Simulation summary

RuO(SO4) in C2/c by DFT (r2SCAN) -> bulk modulus 89 GPa
Pd2ScF8 in C2/m by DFT (r2SCAN) -> bulk modulus 49 GPa
Pt3Hf3As4 in I-43d, No. 220 by DFT (r2SCAN) -> bulk modulus 160 GPa
C8H9NO5S in P-1 by r2SCAN+rVV10 -> bulk modulus 15 GPa
Tl2Hg3Te4 in C2/c by r2SCAN+rVV10 -> bulk modulus 25 GPa
Ga3Co2Y2 in C2/m, No. 12 by DFT (r2SCAN) -> bulk modulus 90 GPa
Al5Ga3Ba2 in Ibam, No. 72 by DFT (r2SCAN) -> bulk modulus 57 GPa
Co2ZrY2 in Immm, No. 71 by DFT (r2SCAN) -> bulk modulus 75 GPa
Ir2La3Ca in Ibam, No. 72 by DFT (r2SCAN) -> bulk modulus 62 GPa
Zn4Pt3RhLa2 in P-4m2, No. 115 by DFT (r2SCAN) -> bulk modulus 117 GPa
IrLaO5 in P-1, No. 2 by DFT (r2SCAN) -> bulk modulus 68 GPa
Ca3Sc2Se6O18 in R-3c, No. 167 by DFT (r2SCAN) -> bulk modulus 52 GPa
Remeika phase Sn13Ru4La3 by DFT (r2SCAN) -> bulk modulus 92 GPa
Ba3Si6O12N2 in P-3, No. 147 by DFT (r2SCAN) -> bulk modulus 78 GPa
AuMn2S4 in Fd-3m, No. 227 by DFT (r2SCAN) -> bulk modulus 86 GPa
C12H12N2Te2 in P-1 by r2SCAN+rVV10 -> bulk modulus 11 GPa
SnAuPtPd in I-4m2, No. 119 by DFT (r2SCAN) -> bulk modulus 168 GPa
V4CN in P2_1/c, No. 14 by DFT (r2SCAN) -> bulk modulus 265 GPa
SrMnRuGe2 in I-4m2 by DFT (r2SCAN) -> bulk modulus 77 GPa
Al4TiHf in F-43m, No. 216 by DFT (r2SCAN) -> bulk modulus 124 GPa
Ti4PdS8 in C2/m, No. 12 by DFT (r2SCAN) -> bulk modulus 64 GPa
BaSnTeO6 in P312 by DFT (r2SCAN) -> bulk modulus 94 GPa
Nb2LiO5 in Cmcm, No. 63 by DFT (r2SCAN) -> bulk modulus 133 GPa
Ni4ScGe2 in P4_2/mnm, No. 136 by DFT (r2SCAN) -> bulk modulus 166 GPa